- low-density non-crystalline InGaZnO₄ (mass density 4.75 g/cm³), H atom (neighbours In at 1.85 Å (which has 4 O), In at 2.04 Å (5 O); nearest O at 2.77 and 2.81 Å) at an O vacancy holding one H (charge -1; as H on metal; the missing O was bonded to 2 In and 1 Ga; nearest metals Ga at 1.9 Å, In at 2.0 Å, In at 2.2 Å, Zn at 3.3 Å and Zn at 3.4 Å): LAK on r²SCAN geometries (remark: such values missed their lab check, which had only other elements; a learned potential made the glass; the structure isn't a minimum in HSE06; metals trap two of the electrons, and in HSE06 such forms are almost never as stable as charge +1) quadrupolar coupling C_Q(²H) 0.054 MHz, EFG tensor asymmetry 0.23